Calculated properties

compound & system & method & remark & isotropic ¹⁷O hyperfine coupling [MHz] & principal ¹⁷O hyperfine value (smallest in size) [MHz] & principal ¹⁷O hyperfine value (middle in size) [MHz] & principal ¹⁷O hyperfine value (largest in size) [MHz] \\
\hline
a-InGaZnO$_{4}$ (low density, 5.53 g/cc) & O atom (neighbours Zn at 2.00 Å (which has 4 O), Zn at 2.04 Å (4 O), In at 2.14 Å (5 O), In at 2.20 Å (4 O); 3.53 Å from the defect) at an O vacancy holding one H (charge 0; as H on metal; the missing O was bonded to 3 In and 1 Zn; nearest metals In at 1.8 Å, Zn at 2.2 Å, In at 2.5 Å, In at 2.7 Å and In at 2.8 Å) & r2SCAN & not checked against measurements; a learned potential made the glass; it may ionize in a larger cell; this form is never the stable one in HSE06 & -88.0 & -74.0 & -74.0 & -115 \\